First-principles data

[HSE06-D3(BJ)//r2SCAN+rVV10 with a ωB97M-V cluster correction] Si(111) with every top Si atom bearing a single H, etch step (*Si)SiI3 + I(g) → *Si• + SiI4(g) (I• breaking the last Si-Si back bond; once the site has reacted with 2 HI), lateral cell area of 1.15 nm² (remark: not checked against measurements; other bonds change too; the path was followed in a higher electronic state; without the halogen atom's spin-orbit coupling): reaction energy (from the separated reactants to the adsorbed products, before desorption) = -1.74 eV
[r2SCAN+rVV10//rev-vdW-DF2] decomposition of N2H4* to NH2NH* + H* over Ir(211) in the presence of coadsorbed cyclopentadienyl (Cp) at 1.6 nm⁻², simulation cell of 1.82 nm² in the surface plane (remark: not checked against measurements): reaction energy (each species adsorbed separately) = -0.80 eV
[RPBE//rev-vdW-DF2] CH3CH(CH3)NCCH3* → CH3C(CH3)NCCH3* + H* on the Al-terminated Ni2Al3(10-11) surface (remark: not checked against measurements): reaction energy (each species adsorbed separately) = 0.21 eV
[r2SCAN+rVV10//rev-vdW-DF2] the reaction Cu(dmap)2* → Cu(dmap)* + dmap* on Al/Cu-terminated θ-CuAl2(101), dmap: 1-dimethylamino-2-propoxide (remark: this method puts whole depositions too far uphill; a bond is so stretched that an adsorbate may be little more than its pieces): reaction energy (each species adsorbed separately) = -1.61 eV
[r2SCAN+rVV10//rev-vdW-DF2] elementary step HCOOH* → HCO* + OH* over Ru(10-15) in the presence of 8.9 preadsorbed CO species per nm², simulation cell of 1.35 nm² in the surface plane (remark: not checked against measurements; the layer rearranges into a higher form than its reference, and a lower one may exist; the search may have missed a lower arrangement of the layer): reaction energy (each species adsorbed separately) = -0.51 eV
[RPBE//rev-vdW-DF2] reaction SiCl2N(CH3)2* → N(CH3)2* + SiCl2* on Mo/Si-terminated tetragonal MoSi2(110) (remark: not checked against measurements): reaction energy (each species adsorbed separately) = 0.28 eV
[r2SCAN+rVV10] otherwise bare GaN(10-10) surface with one Mg in the nearest same-type top site not bonded to the site, reaction CH3* + H* → CH4(g) (recombinative desorption) at two bonded surface atoms (Ga-CH3 and N-H), 1.32 nm² slab cell (remark: not checked against measurements): reaction energy (to the separated products) = 1.48 eV, reaction energy (to the adsorbed products, before desorption) = 1.23 eV, desorption energy of the gaseous product = 0.25 eV
[RPBE//rev-vdW-DF2] CH3NH2(ads) → CH3(ads) + NH2(ads) on mixed-terminated (Al/Ru) RuAl(110) (remark: not checked against measurements): reaction energy (each species adsorbed separately) = 0.10 eV
[rev-vdW-DF2] reaction Zr(CH3NCH2)(N(CH3)2)3* → Zr(N(CH3)2)3* + CH3NCH2* on Al-terminated D023-ZrAl3(110) (remark: this method puts whole depositions too far uphill): reaction energy (each species adsorbed separately) = 0.10 eV
[rev-vdW-DF2] reaction Ru(cyclo[C(CHCH3)CHCHCHCH])* → Ru* + cyclo[C(CHCH3)CHCHCHCH]* on Ru/Si-terminated CsCl-type RuSi(110) precovered with 12.3 Si per nm², simulation cell of 0.97 nm² in the surface plane (remark: this method puts whole depositions too far uphill; the surface itself rearranges): reaction energy (each species adsorbed separately) = -0.04 eV
[RPBE//r2SCAN+rVV10] amorphous Si2N2O with 1.7 NH2, 3.4 OH and 3.4 NH per nm², etch step (*NH)2(*O)SiF + HF(g) → (*NH)(*O)SiF2 + *NH2 (HF breaking the Si-N back bond, with a neighbouring group of the surface as the proton's relay), at a site where one Si atom starts bonded to F at 1.59, O at 1.64, N at 1.69, N at 1.71 Å, 1.18 nm² cell (remark: not checked against measurements; its edge-sharing tetrahedra may be unusually reactive; one patch of a glass that a learned potential made; one site of one small amorphous model; the surface is metastable, as it has a lower form): reaction energy (from the separated reactants to the product) = -0.69 eV
[HSE06-D3(BJ)//r2SCAN+rVV10 with a CCSD(T) cluster correction] amorphous SiO2 slab terminated with OH at an areal density of 4.1 nm⁻², etch step (*O)2SiF2 + HCl(g) + NH3(g) → (*O)SiClF2 + *OH + NH3(g) (HCl breaking the Si-O back bond, with NH3 as the proton's relay; once the site has reacted with 1 HF), cleavage of the 1.61 Å bond of the Si initially coordinated by F at 1.57 and 1.58 Å and O at 1.60 and 1.61 Å, cell area 1.45 nm² (remark: not checked against measurements; one patch of a glass that a learned potential made; one site of one small amorphous model; the surface is metastable, as it has a lower form): reaction energy (from the separated reactants to the separated products) = 0.03 eV
[r2SCAN+rVV10] amorphous phase of HfSiO4, reaction Hf-O + H2S → Hf-SH + H-O of one molecule with one Hf-O bond, single site chosen for low TS energy, bond length: 2 Å, attacked Hf coordination: 6 O, leaving O coordination: 1 Si + 1 Hf, bond angle at that O: 164° (remark: this method missed its lab check on reaction energies; a learned potential made the glass; other bonds change too; the search is unsure in glasses with a metal; the attacked bond doesn't fully break): reaction energy (from the free gas and the empty glass, negative if favourable) = -0.65 eV
[rev-vdW-DF2] SiHCl3* scission to SiHCl2* + Cl* on Si-terminated Mo3Si (110) precovered by 8.9 Cl nm⁻², simulation cell of 1.35 nm² in the surface plane (remark: not checked against measurements; the layer rearranges into a higher form than its reference, and a lower one may exist): reaction energy (each species adsorbed separately) = 1.99 eV
[r2SCAN+rVV10//rev-vdW-DF2] the reaction HfI4* + Si* → HfI3* + SiI* on Si-terminated HfSi(210) (axes b < c < a) (remark: this method puts whole depositions too far uphill): reaction energy (each species adsorbed separately) = 0.49 eV
[RPBE//rev-vdW-DF2] the reaction CH3N(CH3)CHCH2* → N(CH3)2* + CH2CH* on Al-terminated NiAl(100) (remark: not checked against measurements): reaction energy (each species adsorbed separately) = -0.53 eV